Calculated properties

- SnSiGe2S4Se4 in Pm, no. 6: LDA (remark: doubtful: it includes the strain energy of another functional's geometry) energy of mixing from SnGeS2Se2 and SiGeS2Se2 in the P21/m structure 17.04 meV/atom